Computed values

DFT (r2SCAN) run on trigonal YGeRuO6 [P-31c] finished: bulk modulus = 173 GPa